DFT results

We ran r2SCAN+rVV10 on an isolated HF molecule on unsupported graphene with a V_10 pore (two fused hexagons removed) terminated by 8 H atoms, one per edge atom (at the maximum of the minimum-energy path through the sheet) and found that its F-H bond length in the molecule is 0.935 Å, its hole enlargement (displacement away from the guest in the sheet plane, averaged over the nearest atoms) is 0.05 Å, its max. atomic displacement (sheet) is 0.72 Å, its energy penalty for distortion of the host sheet is 0.05 eV and its net spin moment is 0.00 μB.